First-principles data

orthorhombic BaScAuS3 [Cmcm, No. 63], S_i⁰, relative to the pure elements, supercell of 36 atoms by PET-OMAD-S+D3(BJ) (machine-learned potential) → energy of formation 1.0 eV
tetragonal BaCa6Mg2 [P4/mmm, No. 123], V_Mg⁰, relative to the pure elements, supercell of 36 atoms by optPBE-vdW (remark: doubtful: it includes the strain energy of another functional's geometry) → energy of formation 0.4 eV
WRh3 [C2/m], neutral Rh vacancy (site 2 of 3), 32-atom cell, Rh-rich by DFT-r2SCAN → energy of formation 2.8 eV
orthorhombic Sc5Fe2Cu [Fmmm, No. 69], Sc_Cu⁰, relative to the pure elements, supercell of 32 atoms by PET-OMat-S (machine-learned potential) → energy of formation 1.6 eV
Cd2Hg2STe3 [Pmm2], neutral Hg-on-Cd antisite (next to 2 S and 2 Te), 32-atom cell, from the pure elements by PBEsol+D3(BJ) (remark: doubtful: it includes the strain energy of another functional's geometry) → energy of formation 0.6 eV
IrAgCu6 [P4/mmm], neutral Ag vacancy, 32-atom cell, from the pure elements by SevenNet-0 (machine-learned potential) → energy of formation 0.8 eV
monoclinic PbCd5S3Te3 [Cm, No. 8], S_Te⁰ (next to 4 Cd), relative to the pure elements, supercell of 36 atoms by DFT-HSE06 → energy of formation -0.1 eV
rhombohedral Y8As4PSe3 [R-3m, No. 166], P_As⁰ (site 1 of 2), relative to the pure elements, supercell of 32 atoms by PET-OMAD-S (machine-learned potential) → energy of formation -0.2 eV
orthorhombic W3MoS2Te6 [Pmm2, No. 25], V_W⁰ (site 3 of 3), relative to the pure elements, supercell of 24 atoms by r²SCAN+rVV10 → energy of formation 2.4 eV
monoclinic AgAuS2 [C2/m, No. 12], Ag_i⁰, relative to the pure elements, supercell of 36 atoms by r²SCAN+rVV10+SOC (remark: doubtful: it includes the strain energy of another functional's geometry) → energy of formation 0.3 eV
hexagonal YAg6Al4 [P-6m2, No. 187], Ag_i⁰, relative to the pure elements, supercell of 33 atoms by SevenNet-l3i5 (machine-learned potential) → energy of formation 1.3 eV
monazite-type lanthanum arsenate, V_O⁰ (site 4 of 4), relative to the pure elements, supercell of 24 atoms by DFT-PBEsol → energy of formation 2.4 eV
rhombohedral GaAl6N3P4 [R3m, No. 160], V_Al⁰ (site 1 of 6), relative to the pure elements, supercell of 42 atoms by DFT-r2SCAN → energy of formation 4.5 eV
orthorhombic Nb2RuPd5 [Pbam, No. 55], V_Ru⁰, relative to the pure elements, supercell of 32 atoms by MACE-MPA-0 (machine-learned potential) → energy of formation 2.3 eV
rhombohedral Sc6ReO12 [R-3, No. 148], V_O⁰ (4-fold site), relative to the pure elements, supercell of 38 atoms by DFT-HSE06 → energy of formation 3.5 eV
trigonal InAl5P4Sb2 [P3m1, No. 156], V_Al⁰ (site 1 of 5), relative to the pure elements, supercell of 48 atoms by r²SCAN-L (remark: doubtful: it includes the strain energy of another functional's geometry) → energy of formation 3.5 eV
trigonal Hf3SSe3Te2 [P3m1, No. 156], V_S⁰, relative to the pure elements, supercell of 36 atoms by r²SCAN+SOC (remark: doubtful: it includes the strain energy of another functional's geometry) → energy of formation 4.7 eV
rhombohedral MgZn6O7 [R3, No. 146], H_i⁰, relative to the pure elements, supercell of 28 atoms by vdW-DF2 (remark: doubtful: it includes the strain energy of another functional's geometry) → energy of formation 2.2 eV
tetragonal Ga4P3Sb [I-42m, No. 121], V_Sb⁰, relative to the pure elements, supercell of 32 atoms by AM05 (remark: doubtful: it includes the strain energy of another functional's geometry) → energy of formation 2.9 eV
tetragonal MgAg5Zn2 [I4/mcm, No. 140], Zn_Mg⁰, relative to the pure elements, supercell of 32 atoms by DFT-r2SCAN → energy of formation 0.3 eV
tetragonal CaCuAl [I4/mmm, No. 139], Cu_i⁰, relative to the pure elements, supercell of 30 atoms by DFT-r2SCAN → energy of formation 0.7 eV
tetragonal AuGa2Se4 [P-42m, No. 111], V_Se⁰, relative to the pure elements, supercell of 28 atoms by DFT-PBEsol → energy of formation 1.1 eV
tetragonal Rh2CoAl4 [P4/mmm, No. 123], Co_Rh⁰ (site 2 of 2), relative to the pure elements, supercell of 28 atoms by MS2 (remark: doubtful: it includes the strain energy of another functional's geometry) → energy of formation 1.0 eV
Ta3WS7Se [Cm], neutral N interstitial, 36-atom cell, from the pure elements by PET-OMat-S (machine-learned potential) (remark: doubtful: it includes the strain energy of another functional's geometry) → energy of formation 1.8 eV